Computed values

With HSE12, we obtain for Cd replacing Cu (CdCu) (next to 1 Co, 1 Cu and 6 Sn) in Sn$_{6}$Cu$_{3}$Au$_{2}$Co (P3m1, trigonal) (1 of 9 replaced) an electronic density of states near the Fermi level (within about 0.4 eV) of 0.330 states/eV per atom.
Calculations on S replacing As (SAs) in In$_{2}$AsSb (P4/nmm, tetragonal) (1 of 8 replaced) with rMS-RPBEl yield an electronic density of states near the Fermi level (within about 0.4 eV) of 0.377 states/eV per atom.
With r2SCAN meta-GGA, we obtain for a (010)-oriented surface of Al$_{5}$Ir$_{6}$Zr (Cmmm, orthorhombic) (18.8 Å thick layer) a mean distance to the closest neighbouring atom of 2.599 angstrom, a film thickness measured between the outermost atomic centers of 17.09 angstrom and a smallest interatomic separation of 2.556 angstrom.
With HSE12s+SOC, we obtain for the (110) surface of TiTaW2 (F-43m) (6.7 Å film) (remark: doubtful: it includes the strain energy of another functional's geometry) a surface formation energy of 2.95 J/m2.